{"compound": "H₂O(ads) → OH(ads) + H(ads) on Ru(0001) at a CO precoverage of 9.8 nm⁻²", "system": "supercell area of 1.02 nm²", "method": "harmonic transition-state theory on rev-vdW-DF2", "remark": "this method missed its lab check on clean surfaces' barriers; any barrier to entering the layer is left out", "log10(reaction probability per collision from the gas) at 300 °C, site blocking by the layer ignored": -4.5}
{"compound": "reaction Rh(EtCp)(cod)* → Rh(cyclo[CCH2CH2CHCHCH2CH2CH])(EtCp)* + H* on Rh(211) precovered with 1.1 (EtCp) per nm²", "system": "1.78 nm² cell, cod: 1,5-cyclooctadiene", "method": "harmonic transition-state theory on RPBE//rev-vdW-DF2", "remark": "DFT didn't follow the whole path; may be too fast, as any rise to the separated fragments isn't counted", "log10(reaction probability per collision from the gas) at 300 °C, site blocking by the layer ignored": -22.9}
{"compound": "dissociation of adsorbed CH₃CH₂OH into adsorbed CH₃CH₂O and H on Ir(111) with 1.9 preadsorbed Cp ligands per nm²", "system": "supercell area of 1.61 nm²", "method": "harmonic transition-state theory on r²SCAN+rVV10//rev-vdW-DF2", "remark": "the same calculation in rev-vdW-DF2 missed its lab check on clean surfaces' barriers; the layer has a lower arrangement that the search missed; any barrier to entering the layer is left out", "log10(reaction probability per collision from the gas) at 300 °C, site blocking by the layer ignored": -1.8}
{"compound": "reaction Mo(CH2CHCH2)Cp(CO)2* → Mo(CH2CHCH2)(CO)2* + (Cp)* on Mo(110) precovered with 4.6 O per nm²", "system": "supercell area of 1.75 nm²", "method": "harmonic transition-state theory on r²SCAN+rVV10//rev-vdW-DF2", "remark": "the same calculation in rev-vdW-DF2 missed its lab check on clean surfaces' barriers; the barrier may be too high, as the path starts above the reactants' lowest state; any barrier to entering the layer is left out; DFT didn't follow the whole path; may be too fast, as any rise to the separated fragments isn't counted", "log10(reaction probability per collision from the gas) at 300 °C, site blocking by the layer ignored": 0.0}